We ran rev-vdW-DF2 on the neutral B interstitial (B$_{i}$) in tetragonal Pt$_2$YMg$_4$ [P4$_2$/mnm, No. 136] (28-atom supercell) and found that its DOS within ~0.4 eV of E$_F$ is 0.471 states/eV per atom.

We ran HSE12s on monoclinic Sc$_5$GeS$_5$ [C2/m, No. 12] and found that its calculated band gap is 0.00 eV.

When the (001) orthorhombic RhSb surface [Pnma, No. 62] (6.3 Å thin film) is calculated with DFT (PBEsol), the surface energy per unit area is 1.12 J m⁻².

We ran DFT (r2SCAN) on orthorhombic LaO$_2$ [Immm, No. 71] and found that its volume is 16.5 A^3/atom.

When the (010) orthorhombic Ag$_2$GeSSe$_2$ surface [Cmc2$_1$, No. 36] (7.1 Å thin film) is calculated with r2SCAN+rVV10, the surface energy per unit area is 0.30 J m⁻².

When Ni incorporated on the Co sublattice (Ni$_{Co}$) in cubic CoNbSi [F$\bar{4}$3m, No. 216] (1/16 substitution) is calculated with DFT (r2SCAN), the a-axis length is 5.601 Å, the ⟨d$_{NN}$⟩ (dopant site, 8-fold coordination) is 2.443 Å and the change in average atomic volume is 0.127 %.

We ran HISS on orthorhombic ordered Ba$_{0.75}$Sr$_{0.25}$ [Cmcm, No. 63] and found that its DOS within ~0.4 eV of E$_F$ is 1.257 states/eV per atom.

We ran DFT (r2SCAN) on a neutral Si-on-Mg antisite in MgNiSi [I4/mmm] (30-atom cell) and found that its average outward movement of the atoms coordinating the defect site is -0.085 Å and its maximum host-atom displacement is 0.234 Å.

We ran DFT (r2SCAN) on a neutral vacant Ca site (Vac$_{Ca}$) in hexagonal Zn$_3$Cu$_2$Ca [P6/mmm, No. 191] (36-atom supercell) and found that its average outward movement of the atoms coordinating the defect site is -0.043 Å and its maximum host-atom displacement is 0.202 Å.

When the (010) orthorhombic Co$_6$FeMn$_5$ surface [Cmmm, No. 65] (11.9 Å thin film) is calculated with HISS, the WF is 3.98 eV.

We ran PET-OMAD-S (machine-learned potential) on monoclinic In$_3$Al$_2$YTe$_6$ [C2/m, No. 12] and found that its modulus of rigidity (Hill average) is 17.52 GPa, its Hill-averaged Young's modulus is 45.24 GPa, its highest phonon frequency at q = 0 for the cell used in the calculation is 225.8 1/cm, its polycrystalline Poisson's ratio ν (Hill average) is 0.291, its longitudinal sound speed in the polycrystalline material is 3.141 km s⁻¹ and its polycrystalline shear wave velocity is 1.706 km s⁻¹.

When monoclinic Ag$_9$Au$_2$Pt$_{16}$ [C2/m, No. 12] (long dopant–dopant distance) is calculated with r2SCAN+SOC, the DOS within ~0.4 eV of E$_F$ is 0.762 states/eV per atom.

We ran optPBE-vdW on the neutral C interstitial (C$_{i}$) in tetragonal NiPt$_4$Ca$_2$Ge$_3$ [P$\bar{4}$m2, No. 115] (30-atom supercell, referenced to the pure elements) (remark: doubtful: it includes the strain energy of another functional's geometry) and found that its E$_{form}$ is 2.53 eV.

When Se incorporated on the I sublattice (Se$_{I}$) (site 1 of 2) in triclinic S$_4$O$_{15}$I$_2$ [P1, No. 1] (dopant: Se, 25%) is calculated with HSE06+D3(BJ) (remark: doubtful), the calculated maximum bandgap in the neighbourhood of the Fermi energy is 2.098 eV.

When the (11$\bar{2}$0) trigonal KGeO$_6$I surface [P312, No. 149] (5.0 Å thin film) is calculated with DFT (PBEsol), the E$_{vac}$ − E$_{VBM}$ is 6.11 eV.

We ran PET-OMat-S (machine-learned potential) on the (001) surface of CrSbS3 [Pnma] (12.5 Å film) and found that its surface energy per unit area is 0.10 J m⁻².

We ran DFT (PBEsol) on a neutral vacant La site (Vac$_{La}$) in tetragonal LaMgSb$_2$ [P4/nmm, No. 129] (64-atom supercell, referenced to the pure elements) and found that its E$_{form}$ is 2.59 eV.

When Hg incorporated on the Ga sublattice (Hg$_{Ga}$) (site 1 of 2) in α′-gallium(III) sulfide [Cc, No. 9] (1/16 substitution) is calculated with r2SCAN+rVV10 (remark: doubtful: it includes the strain energy of another functional's geometry), the substitutional energy is 2.60 eV.

We ran HSE12s on the (11$\bar{2}$0) trigonal Ni$_3$Co$_4$Ir surface [P3m1, No. 156] (6.3 Å thin film) (remark: doubtful: it includes the strain energy of another functional's geometry) and found that its surface energy per unit area is 1.49 J m⁻².

We ran PET-OMat-S (machine-learned potential) on the (110) MnP-type tungsten phosphide surface (7.0 Å thin film) and found that its surface energy per unit area is 2.14 J m⁻².

We ran hybrid DFT (HSE06) on monoclinic Ga$_3$SiCN$_3$ [Pm, No. 6] and found that its calculated band gap is 3.87 eV.

We ran DFT (r2SCAN) on the (110) tetragonal ZnLaCa surface [I4mm, No. 107] (12.7 Å thin film) and found that its ⟨d$_{NN}$⟩ is 3.103 Å, its vertical distance between the film's topmost and bottommost nuclei is 10.38 Å and its shortest nearest-neighbor distance is 3.052 Å.

We ran hybrid DFT (HSE06) on the (001) tetragonal CaSr$_8$ surface [I4/mmm, No. 139] (8.8 Å thin film) and found that its WF is 2.56 eV.

We ran optB88-vdW on the (010) triclinic CdPb$_2$S$_2$Se surface [P1, No. 1] (4.2 Å thin film) and found that its E$_{vac}$ − E$_{VBM}$ is 5.03 eV.

When C incorporated on the N sublattice (C$_{N}$) in monoclinic AgZrHf$_2$N [P2/m, No. 10] (1/6 substitution) is calculated with r2SCAN+SOC (remark: doubtful: it includes the strain energy of another functional's geometry), the substitutional energy is 1.71 eV.

We ran DFT (PBEsol) on the (110) surface of In2SbBi [I-42d] (9.4 Å film) and found that its calculated smallest valence-to-conduction band gap at the same k-point is 0.460 eV.

We ran r2SCAN+D3(BJ) on As incorporated on the Te sublattice (As$_{Te}$) (next to 4 Cd) in trigonal Cd$_3$Mg$_3$Se$_4$Te$_2$ [P3m1, No. 156] (1/8 substitution) (remark: doubtful: the moment doesn't fit the electron count, so bands are partly filled on this k-mesh) and found that its total spin magnetic moment of the cell is 0.556 μ_B and its highest spin magnetic moment among all atomic sites is 0.167 μ_B.

We ran DFT-LDA on cubic Bi$_4$UY$_3$ [Pm$\bar{3}$m, No. 221] and found that its bulk modulus B$_0$ is 67 GPa.

We ran DFT (r2SCAN) on a neutral Ag vacancy in Mo7Ag [P4/mmm] (32-atom cell) and found that its average outward movement of the atoms coordinating the defect site is -0.047 Å and its maximum host-atom displacement is 0.093 Å.

We ran hybrid DFT (HSE06) on a neutral vacant Pt site (Vac$_{Pt}$) (site 1 of 3) in trigonal Pt$_3$Sn$_2$S$_3$Se$_7$ [P3m1, No. 156] (45-atom supercell) and found that its DOS within ~0.4 eV of E$_F$ is 0.204 states/eV per atom.

When HfV2MoO6 [R3] is calculated with DFT (PBEsol), the highest spin magnetic moment among all atomic sites is 1.698 μ_B.

When Ta3Mn3Co3Al2Ga [Imm2] is calculated with DFT (r2SCAN), the bulk modulus B$_0$ is 230 GPa.